Calculations on pyrochlore Sn2Lu2O7(110) with r2SCAN yield a surface energy of 2.02 J/m2. Calculations on TaInO4 (P4/m, No. 83) with r2SCAN yield a density of 6.27 g/cm³, an energy above competing phases of 157 meV/atom and a cohesive energy of 6.06 eV/atom. With r²SCAN+U, we obtain for Sr3Ca2V3O13 (P-1) a formation energy of -2.99 eV/atom. With r²SCAN+rVV10, we obtain for trechmannite (AgAsS2) a density of 4.82 g/cm³, an energy above competing phases of -15 meV/atom and a cohesive energy of 3.27 eV/atom. Measurements on AgAsS2 (R-3) find a density of 4.77 g/cm³ (trechmannite, synthetic, X-ray density). With the study of a defect (r²SCAN, against HSE06's band edges), we obtain for hydrogen in an interstitial position in Hf3NiS6 (P21/m, No. 11) a defect's formation energy in mid-gap, under the growth that favours it of 1.36 eV. Calculations on Hf3SnO8 (Cmmm) with HSE06 yield a theoretical band gap of 4.62 eV. Calculations on Co2Ni8Ge (C2/m) with r2SCAN yield a shear modulus of 89 GPa and a Young's modulus of 235 GPa. With r²SCAN+rVV10, we obtain for Be2HgTe3 (I-4m2, No. 119) a magnetic moment of 0.00 μB/atom. With r2SCAN, we obtain for ordered CoSe0.375S1.625 (R3, No. 146) a shear modulus of 61 GPa and a Young's modulus of 154 GPa. Calculations on ReNbAlO6 (Cmmm, No. 65) with r2SCAN yield a bulk modulus of 252 GPa. With r²SCAN+rVV10, we obtain for Pd6Ge2S (P-62m) a formation energy of -0.40 eV/atom. Calculations on Ta4Ag3S8 (P63mc, No. 186) (element: Ag, temperature: 600, vacancies: 0) with PET-MAD corrected by r²SCAN, by classical dynamics yield a log tracer diffusion coefficient of Ag (or its upper limit) at 600 K in the perfect crystal of -4.75 log₁₀ of cm²/s and an activation energy of Ag's diffusion in the perfect crystal, in dynamics under a potential corrected by DFT of 0.15 eV. With r2SCAN, we obtain for Ti9Ta3Sn3C8Bi3 (Pm) a formation energy of -0.70 eV/atom. With r2SCAN, we obtain for Y4KGe5(010) (Cmcm, No. 63) a work function of 1.50 eV. With derived from a search for surface states (r²SCAN), we obtain for Mg2GeO4 (Pnma) a share of the crystal's semilocal gap that the face keeps of 96 %. With r²SCAN+rVV10, we obtain for MoWSe2S2 (P-6m2, No. 187) a formation energy of -0.82 eV/atom.